DFT results

When a (001)-oriented Mo$_{5}$V$_{2}$ surface [#12] (film thickness 6.8 Å) is calculated with r²SCAN+rVV10+SOC (remark: doubtful: it includes the strain energy of another functional's geometry), the specific surface energy is 3.82 J m-2.
We ran PET-OMat-S (machine-learned potential) on a (110)-oriented ZnIr$_{2}$Cr surface [#123] (film thickness 7.7 Å) and found that its specific surface energy is 2.39 J m-2.
When the (010) surface of CdZn4Se2Te3 [Cm] (4.2 Å film) is calculated with PET-OMAD-S (machine-learned potential), the specific surface energy is 0.27 J m-2.
We ran DFT (PBEsol) on the (001) surface of ferropseudobrookite (Ti$_{2}$FeO$_{5}$) (film thickness 15.0 Å) and found that its specific surface energy is 1.14 J m-2.
When a (11-20)-oriented ZnPdSr$_{2}$ surface [#160] (film thickness 8.8 Å) is calculated with r2SCAN meta-GGA, the specific surface energy is 0.63 J m-2.
When a (010)-oriented Sn$_{2}$Pb$_{2}$SeTe$_{3}$ surface [#12] (film thickness 6.7 Å) is calculated with HSE06 hybrid DFT (remark: doubtful: it includes the strain energy of another functional's geometry), the specific surface energy is 0.45 J m-2.
We ran HSE06 hybrid DFT on a (110)-oriented AgNiMg$_{2}$ surface [#225] (film thickness 8.9 Å) (remark: doubtful: it includes the strain energy of another functional's geometry) and found that its specific surface energy is 1.02 J m-2.
When a (100)-oriented In$_{2}$AgNaTe$_{4}$ surface [#121] (film thickness 6.4 Å) is calculated with HSE06 hybrid DFT, the specific surface energy is 0.48 J m-2.